DFT results

According to PBEsol, the band of the Si-O stretch of OH bonded to Si (one mode per cell) at the reacting site before the step O-H* + MoO2Cl2 → O-MoO2Cl* + HCl on OH/H-terminated Si(100)-(2×1) (one of each per dimer, all OH on the same side of the dimer row) (simulation cell of 1.2 nm²) (remark: not checked against measurements) has a per-cell infrared absorption intensity for light polarized normal to the surface of 59 km/mol.

According to r²SCAN+rVV10, the band of the C-H stretch of CH2 bonded to C and N (the lower in wavenumber of 2 such; one mode per cell) at the reacting site after the step O-H* + Hf(NEtMe)4 → O-Hf(NEtMe)3* + HNEtMe on a-SiO2 terminated by OH at an areal density of 4.1 nm⁻² (simulation cell of 1.5 nm²) (remark: not checked against measurements; one small patch, and a learned potential made the glass; the product may have lower forms) has a per-cell infrared absorption intensity for light polarized normal to the surface of 13 km/mol.

At the PBEsol level, the band of the antisymmetric C-H stretch of CH3 bonded to N (the lower in wavenumber of 2 such; 3 modes per cell) at the reacting site after the step N-H* + Hf(NMe2)4 → N-Hf(NMe2)3* + HNMe2 on β-phase Si3N4 (0001) surface with areal densities of 6.0 NH2/nm² and 6.0 NH/nm² (simulation cell of 1.5 nm²) (remark: not checked against measurements; the product may have lower forms; rough, from few k-points) shows an IR intensity per cell summed over both in-plane directions of 160 km/mol.